Calculated properties

Calculations on one Ca atom on substrate-free monolayer 1H-MoS₂ with an isolated O_S point defect in the top S sublayer with rev-vdW-DF2 on r2SCAN+rVV10 geometries (remark: the same calculation in r2SCAN+rVV10 missed its lab check; may not be converged) yield a binding energy (at its deepest site, against the free atom, positive if bound) of 2.05 eV, an energy relative to the free atom (at the transition state for passing through) of 4.07 eV, an energy relative to an adatom on the pristine sheet (at its deepest site) of -0.70 eV and an energy relative to an adatom on the pristine sheet (at the transition state for passing through) of 5.42 eV.
Calculations on one Sc atom on free-standing monolayer 1H-NbS2 with two S vacancies, one in each face and as close as they can be with RPBE on rev-vdW-DF2 geometries (remark: the same calculation in r2SCAN+rVV10 missed its lab check; a lower state that displaces an atom of the sheet isn't counted; a site away from the opening is lower) yield a binding energy (at its deepest site, against the free atom, positive if bound) of 5.47 eV and an energy relative to an adatom on the pristine sheet (at its deepest site) of 0.68 eV.
With r2SCAN+rVV10, we obtain for Hf adatom on free-standing graphene with a hexavacancy (one six-membered ring missing) whose 6 rim atoms are replaced by N (remark: this method missed its lab check) a binding energy (at its deepest site, against the free atom, positive if bound) of 8.29 eV, an energy relative to bulk Hf (at its deepest site) of -1.60 eV and an energy relative to an adatom on the pristine sheet (at its deepest site) of -6.65 eV.
With r2SCAN+rVV10, we obtain for a single Cs atom on freestanding graphene containing a 21.8° tilt grain boundary composed of 5-7 rings (remark: this method missed its lab check) a binding energy (at its deepest site, against the free atom, positive if bound) of 2.22 eV, an energy relative to the free atom (at the transition state for passing through) of 13.86 eV, an energy relative to bulk Cs (at its deepest site) of -1.44 eV, an energy relative to bulk Cs (at the transition state for passing through) of 14.64 eV, an energy relative to an adatom on the pristine sheet (at its deepest site) of -0.48 eV and an energy relative to an adatom on the pristine sheet (at the transition state for passing through) of 15.61 eV.
With rev-vdW-DF2, we obtain for lone Pt atom on a substrate-free pristine 1H-TaS₂ single layer (remark: the same calculation in r2SCAN+rVV10 missed its lab check) a binding energy (at its deepest site, against the free atom, positive if bound) of 4.17 eV, an energy relative to the free atom (at the transition state for passing through) of -1.73 eV, an energy relative to bulk Pt (at its deepest site) of 1.74 eV and an energy relative to bulk Pt (at the transition state for passing through) of 4.17 eV.
With r2SCAN+rVV10, we obtain for one Ir atom on a free-standing trigonal-prismatic (1H) MoTe₂ monolayer lacking one Te atom in the upper face and the Te atom directly beneath it (remark: this method missed its lab check) a binding energy (at its deepest site, against the free atom, positive if bound) of 6.90 eV, an energy relative to the free atom (at the transition state for passing through) of -6.71 eV, an energy relative to bulk Ir (at its deepest site) of 0.68 eV, an energy relative to bulk Ir (at the transition state for passing through) of 0.87 eV, an energy relative to an adatom on the pristine sheet (at its deepest site) of -3.46 eV and an energy relative to an adatom on the pristine sheet (at the transition state for passing through) of -3.27 eV.
With RPBE on r2SCAN+rVV10 geometries, we obtain for single W atom on freestanding pristine monolayer 1T-HfS₂ (remark: the same calculation in r2SCAN+rVV10 missed its lab check; may not be converged) a binding energy (at its deepest site, against the free atom, positive if bound) of 4.07 eV and an energy relative to the free atom (at the transition state for passing through) of -1.81 eV.
Calculations on one Mo atom on free-standing monolayer 1H-MoS2 with a vacancy of one Mo and three of its S neighbours (cut from the upper face) with HSE06+rVV10 on r2SCAN+rVV10 geometries (remark: the same calculation in r2SCAN+rVV10 missed its lab check) yield a binding energy (at its deepest site, against the free atom, positive if bound) of 6.95 eV and an energy relative to an adatom on the pristine sheet (at its deepest site) of -5.74 eV.
Calculations on one Na atom on free-standing monolayer 1H-MoTe2 with two Te vacancies, one in each face and as close as they can be with HSE06+rVV10 on r2SCAN+rVV10 geometries (remark: the same calculation in r2SCAN+rVV10 missed its lab check) yield a binding energy (at its deepest site, against the free atom, positive if bound) of 2.24 eV, an energy relative to the free atom (at the transition state for passing through) of -0.95 eV, an energy relative to an adatom on the pristine sheet (at its deepest site) of -1.07 eV and an energy relative to an adatom on the pristine sheet (at the transition state for passing through) of 0.22 eV.
Calculations on Re adatom on free-standing 1H-TaS₂ monolayer with a Ta monovacancy with RPBE on rev-vdW-DF2 geometries (remark: the same calculation in r2SCAN+rVV10 missed its lab check; a second code binds it more weakly) yield a binding energy (at its deepest site, against the free atom, positive if bound) of 11.68 eV.
With r²SCAN, we obtain for the Zn-C pair (Zn on Cu's site and interstitial C) in Cu [Fm-3m] (108-site supercell) (remark: not checked against measurements) a binding energy (of the most stable configuration found, positive if they attract) of 0.006 eV.
With RPBE on r2SCAN+rVV10 geometries, we obtain for Ti adatom on free-standing 1H-WSe₂ monolayer with a W monovacancy (remark: the same calculation in r2SCAN+rVV10 missed its lab check) a binding energy (at its deepest site, against the free atom, positive if bound) of 10.46 eV and an energy relative to an adatom on the pristine sheet (at its deepest site) of -9.27 eV.
Calculations on single Sb atom on unsupported 1H-phase WS₂ monolayer with a W vacancy and three of the S atoms bonded to it also missing, cut from the upper face with RPBE on r2SCAN+rVV10 geometries (remark: the same calculation in r2SCAN+rVV10 missed its lab check) yield a binding energy (at its deepest site, against the free atom, positive if bound) of 1.71 eV, an energy relative to the free atom (at the transition state for passing through) of -0.42 eV, an energy relative to an adatom on the pristine sheet (at its deepest site) of -1.80 eV and an energy relative to an adatom on the pristine sheet (at the transition state for passing through) of -0.51 eV.
With RPBE on r2SCAN+rVV10 geometries, we obtain for one Ni atom on free-standing graphene with a divacancy whose 4 rim atoms each carry one H (remark: the same calculation in r2SCAN+rVV10 missed its lab check) a binding energy (at its deepest site, against the free atom, positive if bound) of 1.44 eV, an energy relative to the free atom (at the transition state for passing through) of -0.81 eV, an energy relative to an adatom on the pristine sheet (at its deepest site) of -0.69 eV and an energy relative to an adatom on the pristine sheet (at the transition state for passing through) of -0.06 eV.
With rev-vdW-DF2 on r2SCAN+rVV10 geometries, we obtain for one Ru atom on free-standing monolayer 1H-WSe2 with one Se vacancy in the upper face (remark: the same calculation in r2SCAN+rVV10 missed its lab check) a binding energy (at its deepest site, against the free atom, positive if bound) of 5.12 eV, an energy relative to the free atom (at the transition state for passing through) of -1.92 eV, an energy relative to an adatom on the pristine sheet (at its deepest site) of -2.61 eV and an energy relative to an adatom on the pristine sheet (at the transition state for passing through) of 0.59 eV.
Calculations on one In atom on free-standing monolayer h-BN with a single B vacancy with r2SCAN+rVV10 (remark: this method missed its lab check) yield a binding energy (at its deepest site, against the free atom, positive if bound) of 5.90 eV, an energy relative to the free atom (at the transition state for passing through) of -4.71 eV, an energy relative to bulk In (at its deepest site) of -3.25 eV, an energy relative to bulk In (at the transition state for passing through) of -2.06 eV, an energy relative to an adatom on the pristine sheet (at its deepest site) of -5.58 eV and an energy relative to an adatom on the pristine sheet (at the transition state for passing through) of -4.38 eV.
With RPBE on r2SCAN+rVV10 geometries, we obtain for one Mn atom on free-standing graphene with a divacancy whose 4 rim atoms are replaced by N and O in turn (remark: the same calculation in r2SCAN+rVV10 missed its lab check) a binding energy (at its deepest site, against the free atom, positive if bound) of 1.95 eV, an energy relative to the free atom (at the transition state for passing through) of -1.64 eV, an energy relative to an adatom on the pristine sheet (at its deepest site) of -2.18 eV and an energy relative to an adatom on the pristine sheet (at the transition state for passing through) of -1.88 eV.
Calculations on one Cu atom on free-standing single-layer trigonal-prismatic (1H) MoS₂ with one top-face S vacancy, at 4% biaxial tensile strain with r2SCAN+rVV10 (remark: this method missed its lab check) yield a binding energy (at its deepest site, against the free atom, positive if bound) of 3.65 eV, an energy relative to bulk Cu (at its deepest site) of 0.49 eV and an energy relative to an adatom on the pristine sheet (at its deepest site) of -1.39 eV.
Calculations on an isolated Rh atom on suspended single-layer h-BN containing a V_B, strained 4% biaxially in tension with r2SCAN+rVV10 (remark: this method missed its lab check) yield a binding energy (at its deepest site, against the free atom, positive if bound) of 8.51 eV, an energy relative to the free atom (at the transition state for passing through) of -6.99 eV, an energy relative to bulk Rh (at its deepest site) of -2.72 eV, an energy relative to bulk Rh (at the transition state for passing through) of -1.21 eV, an energy relative to an adatom on the pristine sheet (at its deepest site) of -7.20 eV and an energy relative to an adatom on the pristine sheet (at the transition state for passing through) of -5.68 eV.
With RPBE on r2SCAN+rVV10 geometries, we obtain for In adatom on free-standing graphene with a hexavacancy (one six-membered ring missing) whose 6 rim atoms are replaced by N (remark: the same calculation in r2SCAN+rVV10 missed its lab check) a binding energy (at its deepest site, against the free atom, positive if bound) of 3.25 eV, an energy relative to the free atom (at the transition state for passing through) of -2.85 eV, an energy relative to an adatom on the pristine sheet (at its deepest site) of -2.88 eV and an energy relative to an adatom on the pristine sheet (at the transition state for passing through) of -2.49 eV.
With r2SCAN+rVV10, we obtain for one Zn atom on free-standing monolayer h-BN with a four-atom hole (one N and its three neighbours) (remark: this method missed its lab check) a binding energy (at its deepest site, against the free atom, positive if bound) of 4.31 eV, an energy relative to bulk Zn (at its deepest site) of -2.63 eV and an energy relative to an adatom on the pristine sheet (at its deepest site) of -4.17 eV.
Calculations on one tungsten atom on an unsupported 1T-phase SnS₂ monolayer with one sulfur vacancy on the upper side with HSE06+rVV10 on r2SCAN+rVV10 geometries (remark: the same calculation in r2SCAN+rVV10 missed its lab check; may not be converged) yield a binding energy (at its deepest site, against the free atom, positive if bound) of 7.77 eV, an energy relative to the free atom (at the transition state for passing through) of -4.21 eV, an energy relative to an adatom on the pristine sheet (at its deepest site) of -3.18 eV and an energy relative to an adatom on the pristine sheet (at the transition state for passing through) of 0.38 eV.
Calculations on one Na adatom on 2% biaxially tensile-strained free-standing monolayer 1H-MoS₂ with two S vacancies, one on each face, as near as they can be with RPBE on r2SCAN+rVV10 geometries (remark: the same calculation in r2SCAN+rVV10 missed its lab check) yield a binding energy (at its deepest site, against the free atom, positive if bound) of 2.01 eV, an energy relative to the free atom (at the transition state for passing through) of 3.26 eV, an energy relative to an adatom on the pristine sheet (at its deepest site) of -0.82 eV and an energy relative to an adatom on the pristine sheet (at the transition state for passing through) of 4.45 eV.
Calculations on one Nb atom on a free-standing GaS monolayer missing one S atom from its upper face with HSE06+rVV10 on r2SCAN+rVV10 geometries (remark: the same calculation in r2SCAN+rVV10 missed its lab check; the atom pulls one of the sheet's from its place) yield a binding energy (at its deepest site, against the free atom, positive if bound) of 5.46 eV, an energy relative to the free atom (at the transition state for passing through) of -2.31 eV, an energy relative to an adatom on the pristine sheet (at its deepest site) of -4.09 eV and an energy relative to an adatom on the pristine sheet (at the transition state for passing through) of -0.94 eV.